Computed values

When InNbF6 (R-3m) is calculated with r2SCAN shifted to the HSE06 gap, the static refractive index n(0) is 1.68, the ε∞ is 2.83, the real part of the complex refractive index at 589 nm is 1.72, the birefringence in the long-wavelength limit is 0.022, the Δn at 589 nm is 0.027 and the Abbe number is 27.
When Ta2O5 (C2/m) is calculated with r2SCAN shifted to the HSE06 gap, the static refractive index n(0) is 2.08, the ε∞ is 4.31, the real part of the complex refractive index at 589 nm is 2.13, the birefringence in the long-wavelength limit is 0.252, the Δn at 589 nm is 0.292 and the Abbe number is 25. Measurements on Ta2O5 (phase not stated) find a refractive index of 2.24 (single crystal, at 514.5 nm) and an electronic permittivity of 4.84 (refractive index squared).
When Ba(SH)2 (P-3m1) is calculated with r2SCAN+rVV10 shifted to the HSE06 gap, the static refractive index n(0) is 1.80, the ε∞ is 3.24, the real part of the complex refractive index at 589 nm is 1.85, the birefringence in the long-wavelength limit is 0.048, the Δn at 589 nm is 0.063 and the Abbe number is 25.
When ordered Ba0.5Sr0.5Se0.5S0.5 (R3m) is calculated with r2SCAN+rVV10 shifted to the HSE06 gap, the static refractive index n(0) is 2.14, the ε∞ is 4.59, the real part of the complex refractive index at 589 nm is 2.25, the birefringence in the long-wavelength limit is 0.006, the Δn at 589 nm is 0.007 and the Abbe number is 14.